S diffusion along the Σ3 (112)[1-10] symmetric tilt grain boundary in bcc Mo
functional: r2SCAN
remark: this method missed its lab check
migration barrier of the S interstitial or interstitialcy (along [1-10]): 1.37 eV
migration barrier of the S interstitial or interstitialcy (along [11-1]): 1.45 eV

S diffusion along the coincidence interface of Ir(111) with N-terminated wurtzite AlN(000-1), matched at 4:3 surface cells, rotated by 30°, AlN strained by 1% and 1%
functional: r2SCAN
remark: this method missed its lab check; an idealized interface
migration barrier of the S interstitial or interstitialcy (along [-101]): 1.42 eV
migration barrier of the S interstitial or interstitialcy (along [1-21]): 1.42 eV